Calculated properties

r²SCAN+U+rVV10 run on monoclinic MnGa2Br4Cl4 [C2/m, No. 12] finished: hole mass (along b) = 2.2 m_e, hole mass (at 16° from [10−1]) = 6.0 m_e
r²SCAN+rVV10 run on monoclinic LaBi3Te6 [P2_1/m, No. 11] finished: hole mass (along c) = 0.48 m_e, hole mass (along b) = 0.96 m_e, hole mass (normal to the bc plane) = 4.9 m_e
r²SCAN+rVV10 run on rhombohedral Rb3La3HfS8 [R-3m, No. 166] finished: hole mass (in the ab plane) = 1.3 m_e, hole mass (along c) = 7.8 m_e
r²SCAN+rVV10 run on orthorhombic Na2TlSn2Cl7 [Imm2, No. 44] finished: hole mass (along a) = 0.26 m_e, hole mass (along c) = 0.31 m_e
r²SCAN+rVV10 run on trigonal Pb2Bi2Se2S3 [P-3m1, No. 164] finished: hole mass (in the ab plane) = 0.27 m_e, hole mass (along c) = 0.47 m_e
r²SCAN run on Ga-1212 (Sr2PrCu2GaO7) finished: hole mass (along b) = 0.34 m_e, hole mass (along c) = 0.52 m_e
r²SCAN+rVV10 run on monoclinic La4Te3S4 [C2/m, No. 12] finished: hole mass (at 4° from [10−1]) = 0.51 m_e, hole mass (at 4° from [101]) = 1.1 m_e, hole mass (along b) = 5.5 m_e
r²SCAN run on monoclinic CaTi(PO4)2 [C2/c, No. 15] finished: hole mass (along b) = 3.4 m_e, hole mass (at 24° from the normal to the ab plane) = 4.9 m_e, hole mass (at 4° from [10−1]) = 26 m_e
r²SCAN+rVV10 run on monoclinic FrAlP2S7 [C2, No. 5] finished: hole mass (along b) = 2.8 m_e, hole mass (at 19° from a) = 2.9 m_e, hole mass (at 19° from the normal to the ab plane) = 3.6 m_e
r²SCAN+rVV10 run on monoclinic Rb11O5Br [C2/m, No. 12] finished: hole mass (along a) = 1.2 m_e, hole mass (along b) = 3.9 m_e
r²SCAN+rVV10 run on trigonal TlCuPtCl6 [P312, No. 149] finished: hole mass (in the ab plane) = 5.8 m_e, hole mass (along c) = 4.1 m_e
r²SCAN run on monoclinic Pb3Zr2TiO9 [Cm, No. 8] finished: hole mass (at 6° from the normal to the ab plane) = 0.42 m_e, hole mass (at 6° from a) = 1.1 m_e, hole mass (along b) = 1.4 m_e
r²SCAN+rVV10 run on trigonal Fr3LaBi2O6 [P-3m1, No. 164] finished: hole mass (in the ab plane) = 2.3 m_e, hole mass (along c) = 1.3 m_e
r²SCAN run on monoclinic Rb2WO4 [C2/m, No. 12] finished: hole mass (at 20° from [101]) = 4.6 m_e, hole mass (at 9° from [10−1]) = 6.7 m_e, hole mass (along b) = 11 m_e
r²SCAN+U run on triclinic LiIn2TiCl6 [P-1, No. 2] finished: hole mass (at 9° from [110]) = 2.4 m_e, hole mass (at 9° from the normal to the ab plane) = 4.5 m_e, hole mass (at 2° from [1−10]) = 39 m_e
r²SCAN run on monoclinic CuMg2O3 [C2/m, No. 12] finished: hole mass (along b) = 3.5 m_e, hole mass (at 24° from the normal to the ab plane) = 3.6 m_e, hole mass (at 24° from a) = 6.9 m_e
r²SCAN+rVV10 run on monoclinic C4H5CdN3O6 [P2_1/c, No. 14] finished: hole mass (along b) = 8.7 m_e, hole mass (at 3° from the normal to the bc plane) = 17 m_e, hole mass (at 3° from c) = 28 m_e
r²SCAN run on orthorhombic NaLuGeO4 [Pnma, No. 62] finished: hole mass (along b) = 2.3 m_e, hole mass (along c) = 6.0 m_e, hole mass (along a) = 11 m_e
r²SCAN+rVV10 run on LiBiUS4 [Imma] finished: hole mass (along a) = 0.81 m_e
r²SCAN run on Nb15MoO40F [C2] finished: hole mass (along b) = 2.7 m_e, hole mass (at 6° from c) = 12 m_e
r²SCAN+U run on CaMgCrO4F [C2/c] finished: hole mass (at 3° from a) = 4.9 m_e, hole mass (at 3° from the normal to the ab plane) = 42 m_e
r²SCAN run on KBaLaF6 [P-6] finished: hole mass (in the ab plane) = 11 m_e, hole mass (along c) = 8.5 m_e
r²SCAN+U run on MgMnSiO4 [Pnma] finished: hole mass (along b) = 8.7 m_e, hole mass (along c) = 28 m_e, hole mass (along a) = 47 m_e
r²SCAN+rVV10 run on rhombohedral Tl2Ba(SeO3)2 [R-3m, No. 166] finished: hole mass (in the ab plane) = 2.7 m_e, hole mass (along c) = 2.7 m_e
r²SCAN run on monoclinic NaSbO2F2 [P2_1/c, No. 14] finished: hole mass (along c) = 8.3 m_e, hole mass (along b) = 26 m_e
r²SCAN run on triclinic SrCa3La2Sb2O12 [P1, No. 1] finished: hole mass (at 5° from the normal to the ac plane) = 3.8 m_e, hole mass (at 3° from a) = 5.0 m_e, hole mass (at 6° from the normal to the ab plane) = 10 m_e
r²SCAN+rVV10 run on tetragonal Cs2CaBr4 [I4/mmm, No. 139] finished: hole mass (in the ab plane) = 7.7 m_e, hole mass (along c) = 3.5 m_e
r²SCAN+rVV10 run on tetragonal Sr2TeS [P4/mmm, No. 123] finished: hole mass (in the ab plane) = 0.55 m_e, hole mass (along c) = 1.1 m_e
r²SCAN run on orthorhombic Rb2Be3S4 [Ibam, No. 72] finished: hole mass (along a) = 1.2 m_e, hole mass (along b) = 1.7 m_e, hole mass (along c) = 7.7 m_e
r²SCAN+rVV10 run on C8H12HgN2S2 [C2/c] finished: hole mass (along [101]) = 0.46 m_e, hole mass (along b) = 14 m_e, hole mass (at 7° from [10−1]) = 15 m_e
r²SCAN+U+rVV10 run on monoclinic PuTiCl6 [C2/m, No. 12] finished: hole mass (at 3° from [10−1]) = 25 m_e
r²SCAN+rVV10 run on tetragonal Ba2GeTe2F2 [P-4m2, No. 115] finished: hole mass (in the ab plane) = 0.54 m_e, hole mass (along c) = 6.2 m_e